Simulation summary

r2SCAN+rVV10//rev-vdW-DF2 gives the AlH2F adsorbate on the Al/Ru-terminated RuAl(110) facet (remark: the same calculation in rev-vdW-DF2 missed its lab check on binding energies; the slab's lower magnetic state isn't used) an adsorption Gibbs free energy ΔG_ads(T, p) at T = 200 °C and p = 10 Pa, harmonic approximation of -3.10 eV, an adsorption Gibbs free energy ΔG_ads(T, p) at T = 300 °C and p = 10 Pa, harmonic approximation of -2.86 eV and an adsorption Gibbs free energy ΔG_ads(T, p) at T = 400 °C and p = 10 Pa, harmonic approximation of -2.62 eV.
optB88-vdW//rev-vdW-DF2 predicts that Al(CH3CH(CH2)CH3)Cl2 adsorbed on Al-terminated NiAl(100) (remark: the same calculation in rev-vdW-DF2 missed its lab check on binding energies) has an adsorption Gibbs free energy ΔG_ads(T, p) at T = 200 °C and p = 10 Pa, harmonic approximation of -1.41 eV, an adsorption Gibbs free energy ΔG_ads(T, p) at T = 300 °C and p = 10 Pa, harmonic approximation of -1.13 eV and an adsorption Gibbs free energy ΔG_ads(T, p) at T = 400 °C and p = 10 Pa, harmonic approximation of -0.85 eV.
rev-vdW-DF2 predicts that Al(iPr-amd)(CH3)2 adsorbed on Al/Cu-terminated η2-CuAl(001) (axes b < c < a) (iPr-amd: N,N'-diisopropylacetamidinate) (remark: this method missed its lab check on binding energies) has an adsorption Gibbs free energy ΔG_ads(T, p) at T = 200 °C and p = 10 Pa, harmonic approximation of 0.50 eV, an adsorption Gibbs free energy ΔG_ads(T, p) at T = 300 °C and p = 10 Pa, harmonic approximation of 0.87 eV and an adsorption Gibbs free energy ΔG_ads(T, p) at T = 400 °C and p = 10 Pa, harmonic approximation of 1.23 eV.
rev-vdW-DF2 predicts that ScCl3(ads) on the mixed Sc–Si termination of ScSi(010) (unit cell edges c < a < b) (remark: this method missed its lab check on binding energies) has an adsorption Gibbs free energy ΔG_ads(T, p) at T = 200 °C and p = 10 Pa, harmonic approximation of -2.62 eV, an adsorption Gibbs free energy ΔG_ads(T, p) at T = 300 °C and p = 10 Pa, harmonic approximation of -2.35 eV and an adsorption Gibbs free energy ΔG_ads(T, p) at T = 400 °C and p = 10 Pa, harmonic approximation of -2.08 eV.
r2SCAN+rVV10//rev-vdW-DF2 gives MoH2Cp2 adsorbed on Mo(111) (remark: the same calculation in rev-vdW-DF2 missed its lab check on binding energies; an adsorbate's ring lies on the surface, and has nearly left its metal; some starts fell apart, so it may be short-lived) an adsorption Gibbs free energy ΔG_ads(T, p) at T = 200 °C and p = 10 Pa, harmonic approximation of -4.56 eV, an adsorption Gibbs free energy ΔG_ads(T, p) at T = 300 °C and p = 10 Pa, harmonic approximation of -4.28 eV and an adsorption Gibbs free energy ΔG_ads(T, p) at T = 400 °C and p = 10 Pa, harmonic approximation of -4.01 eV.
RPBE//rev-vdW-DF2 gives CH2CF2* on Rh(100) (remark: the same calculation in rev-vdW-DF2 missed its lab check on binding energies) an adsorption Gibbs free energy ΔG_ads(T, p) at T = 200 °C and p = 10 Pa, harmonic approximation of 0.69 eV, an adsorption Gibbs free energy ΔG_ads(T, p) at T = 300 °C and p = 10 Pa, harmonic approximation of 0.94 eV and an adsorption Gibbs free energy ΔG_ads(T, p) at T = 400 °C and p = 10 Pa, harmonic approximation of 1.20 eV.
RPBE//rev-vdW-DF2 gives O2 adsorbed on the (10-11) facet of Ni2Al3 with Al as the terminating layer (remark: the same calculation in rev-vdW-DF2 missed its lab check on binding energies; some starts fell apart, so it may be short-lived) an adsorption Gibbs free energy ΔG_ads(T, p) at T = 200 °C and p = 10 Pa, harmonic approximation of -2.09 eV, an adsorption Gibbs free energy ΔG_ads(T, p) at T = 300 °C and p = 10 Pa, harmonic approximation of -1.84 eV and an adsorption Gibbs free energy ΔG_ads(T, p) at T = 400 °C and p = 10 Pa, harmonic approximation of -1.60 eV.
rev-vdW-DF2 predicts that Al(N(CH3)2)2(Me-amd) adsorbed on Al/Co-terminated CoAl(110) (Me-amd: N,N'-dimethylacetamidinate) (remark: this method missed its lab check on binding energies) has an adsorption Gibbs free energy ΔG_ads(T, p) at T = 300 °C and p = 10 Pa, harmonic approximation of -0.06 eV and an adsorption Gibbs free energy ΔG_ads(T, p) at T = 400 °C and p = 10 Pa, harmonic approximation of 0.30 eV.
r2SCAN+rVV10//rev-vdW-DF2 predicts that CF2O* on Pt(111) (remark: the same calculation in rev-vdW-DF2 missed its lab check on binding energies) has an adsorption Gibbs free energy ΔG_ads(T, p) at T = 200 °C and p = 10 Pa, harmonic approximation of 0.76 eV, an adsorption Gibbs free energy ΔG_ads(T, p) at T = 300 °C and p = 10 Pa, harmonic approximation of 0.97 eV and an adsorption Gibbs free energy ΔG_ads(T, p) at T = 400 °C and p = 10 Pa, harmonic approximation of 1.17 eV.
rev-vdW-DF2 predicts that SiCl3CH3 on (110)-oriented tetragonal MoSi2 with a mixed Mo/Si terminating layer (remark: this method missed its lab check on binding energies) has an adsorption Gibbs free energy ΔG_ads(T, p) at T = 200 °C and p = 10 Pa, harmonic approximation of -0.43 eV, an adsorption Gibbs free energy ΔG_ads(T, p) at T = 300 °C and p = 10 Pa, harmonic approximation of -0.17 eV and an adsorption Gibbs free energy ΔG_ads(T, p) at T = 400 °C and p = 10 Pa, harmonic approximation of 0.08 eV.
r2SCAN+rVV10//rev-vdW-DF2 gives Ni(PF3)4 adsorbed on Ni-terminated δ-Ni2Si(100) (axes b < a < c) (remark: the same calculation in rev-vdW-DF2 missed its lab check on binding energies; some starts fell apart, so it may be short-lived) an adsorption Gibbs free energy ΔG_ads(T, p) at T = 200 °C and p = 10 Pa, harmonic approximation of 0.51 eV.
rev-vdW-DF2 gives vtms adsorbed on Al/Cu-terminated θ-CuAl2(101) (vtms: vinyltrimethylsilane, SiC5H12) (remark: this method missed its lab check on binding energies) an adsorption Gibbs free energy ΔG_ads(T, p) at T = 200 °C and p = 10 Pa, harmonic approximation of 0.47 eV, an adsorption Gibbs free energy ΔG_ads(T, p) at T = 300 °C and p = 10 Pa, harmonic approximation of 0.75 eV and an adsorption Gibbs free energy ΔG_ads(T, p) at T = 400 °C and p = 10 Pa, harmonic approximation of 1.03 eV.
r2SCAN+rVV10//rev-vdW-DF2 gives HCHO adsorbed on N-terminated ε-TaN(10-11) (remark: the same calculation in rev-vdW-DF2 missed its lab check on binding energies) an adsorption Gibbs free energy ΔG_ads(T, p) at T = 200 °C and p = 10 Pa, harmonic approximation of -2.22 eV, an adsorption Gibbs free energy ΔG_ads(T, p) at T = 300 °C and p = 10 Pa, harmonic approximation of -1.96 eV and an adsorption Gibbs free energy ΔG_ads(T, p) at T = 400 °C and p = 10 Pa, harmonic approximation of -1.70 eV.
r2SCAN+rVV10//rev-vdW-DF2 gives CH3CH2NH2 adsorbed on Co/Si-terminated CoSi2(110) (remark: the same calculation in rev-vdW-DF2 missed its lab check on binding energies) an adsorption Gibbs free energy ΔG_ads(T, p) at T = 200 °C and p = 10 Pa, harmonic approximation of -0.07 eV, an adsorption Gibbs free energy ΔG_ads(T, p) at T = 300 °C and p = 10 Pa, harmonic approximation of 0.19 eV and an adsorption Gibbs free energy ΔG_ads(T, p) at T = 400 °C and p = 10 Pa, harmonic approximation of 0.44 eV.
RPBE//rev-vdW-DF2 predicts that AlH2(CH3O) at Al-terminated ZrAl3(110) (D0₂₃ phase) (remark: the same calculation in rev-vdW-DF2 missed its lab check on binding energies) has an adsorption Gibbs free energy ΔG_ads(T, p) at T = 200 °C and p = 10 Pa, harmonic approximation of -0.52 eV, an adsorption Gibbs free energy ΔG_ads(T, p) at T = 300 °C and p = 10 Pa, harmonic approximation of -0.25 eV and an adsorption Gibbs free energy ΔG_ads(T, p) at T = 400 °C and p = 10 Pa, harmonic approximation of 0.02 eV.
r2SCAN+rVV10//rev-vdW-DF2 predicts that the CH2CHCCH adsorbate on the Si/Ti-terminated Ti5Si3(0001) facet (remark: the same calculation in rev-vdW-DF2 missed its lab check on binding energies; run without spin, with rev-vdW-DF2's change with spin added; the program warned about an electronic state) has an adsorption Gibbs free energy ΔG_ads(T, p) at T = 200 °C and p = 10 Pa, harmonic approximation of -3.49 eV, an adsorption Gibbs free energy ΔG_ads(T, p) at T = 300 °C and p = 10 Pa, harmonic approximation of -3.19 eV and an adsorption Gibbs free energy ΔG_ads(T, p) at T = 400 °C and p = 10 Pa, harmonic approximation of -2.89 eV.
rev-vdW-DF2 predicts that Rh(acac)3 adsorbed on Al/Rh-terminated RhAl(110) (acac: acetylacetonate) (remark: this method missed its lab check on binding energies) has an adsorption Gibbs free energy ΔG_ads(T, p) at T = 200 °C and p = 10 Pa, harmonic approximation of 0.21 eV, an adsorption Gibbs free energy ΔG_ads(T, p) at T = 300 °C and p = 10 Pa, harmonic approximation of 0.59 eV and an adsorption Gibbs free energy ΔG_ads(T, p) at T = 400 °C and p = 10 Pa, harmonic approximation of 0.97 eV.
RPBE//rev-vdW-DF2 predicts that CH3 adsorbed on Ir(100) (remark: the same calculation in rev-vdW-DF2 missed its lab check on binding energies) has an adsorption Gibbs free energy ΔG_ads(T, p) at T = 200 °C and p = 10 Pa, harmonic approximation of -0.50 eV, an adsorption Gibbs free energy ΔG_ads(T, p) at T = 300 °C and p = 10 Pa, harmonic approximation of -0.26 eV and an adsorption Gibbs free energy ΔG_ads(T, p) at T = 400 °C and p = 10 Pa, harmonic approximation of -0.01 eV.
RPBE//rev-vdW-DF2 predicts that HfI4 adsorbed on Si-terminated HfSi(210) (axes b < c < a) (remark: the same calculation in rev-vdW-DF2 missed its lab check on binding energies) has an adsorption Gibbs free energy ΔG_ads(T, p) at T = 200 °C and p = 10 Pa, harmonic approximation of -0.04 eV, an adsorption Gibbs free energy ΔG_ads(T, p) at T = 300 °C and p = 10 Pa, harmonic approximation of 0.24 eV and an adsorption Gibbs free energy ΔG_ads(T, p) at T = 400 °C and p = 10 Pa, harmonic approximation of 0.52 eV.
rev-vdW-DF2 gives Al(CH3)Cl2* on Co(0001) (remark: this method missed its lab check on binding energies; a bond is so stretched that an adsorbate may be little more than its pieces; some starts fell apart, so it may be short-lived) an adsorption Gibbs free energy ΔG_ads(T, p) at T = 200 °C and p = 10 Pa, harmonic approximation of -0.58 eV, an adsorption Gibbs free energy ΔG_ads(T, p) at T = 300 °C and p = 10 Pa, harmonic approximation of -0.33 eV and an adsorption Gibbs free energy ΔG_ads(T, p) at T = 400 °C and p = 10 Pa, harmonic approximation of -0.08 eV.